Computed values

When tetragonal Ti2NbN3 [I4/mmm, no. 139] is calculated with rVV10 (remark: doubtful: it includes the strain energy of another functional's geometry), the energy of formation is -1.46 eV/atom.
We ran DFT-PBE on the (100) surface of Sc3Al2N5 [C2/m] (3.5 Å film) and found that its mean distance to the nearest neighbour is 1.993 Å, its distance between the film's outermost nuclei is 3.040 Å and its shortest distance between two atoms is 1.899 Å.
When the (11-20) face of trigonal In2AlSb2As [P3m1, no. 156] (8.9-Å-thick slab) is calculated with PBE+D3 (remark: doubtful: it includes the strain energy of another functional's geometry), the surface energy is 0.56 J/m2.
When a neutral In-site vacancy (site 3 of 3) in trigonal In3Ga2AlAs6 [P3m1, no. 156] (supercell size: 36 atoms) is calculated with DFT-r2SCAN (remark: doubtful), the net spin moment of the cell is 0.235 μB and the largest spin moment on one atom is 0.058 μB.
When monoclinic Hf4ZrSc3Si4Ge4 [Cm, no. 8] is calculated with SevenNet-l3i5 (machine-learned potential), the volume is 18.3 Å³/atom.
When substitutional N on the As site in cubic ordered InSb0.75As0.25 [P-43m, no. 215] (sublattice concentration 1/4) is calculated with DFT-PBE, the lattice constant a is 6.448 Å, the mean distance from the doped site to its 4 nearest neighbours is 2.283 Å and the change in volume per atom is -3.629 %.
We ran LAK on a two-dimensional structure of tetragonal Ge2CO2 [I-4m2, no. 119] (2-layer slab) and found that its electron affinity is 5.74 eV.
We ran DFT-PBE on tetragonal IrO2 [P42/mnm, no. 136] and found that its density of states within about 0.2 eV of the Fermi level is 0.512 states/eV per atom.
We ran WC on substitutional P on the O site (site 1 of 2) in orthorhombic ordered Ge0.5Si0.5O2 [C2221, no. 20] (sublattice concentration 1/16) (remark: doubtful: it includes the strain energy of another functional's geometry) and found that its substitution energy is 5.19 eV.
We ran SevenNet-0 (machine-learned potential) on tetragonal Y3InP2N2 [P4/mmm, no. 123] and found that its elastic Debye temperature is 396.5 K.
We ran RPBE on a sheet of TaRhTe2S2 and found that its work function is 4.58 eV.
We ran DFT-PBE on a (11-20) surface slab of InN (ca. 7 Å thick, outermost indium exchanged for gallium) and found that its mean distance to the nearest neighbour is 1.954 Å, its height between the outermost atoms is 4.861 Å and its distance from a replaced site to the nearest atom of the rest of the film is 1.870 Å.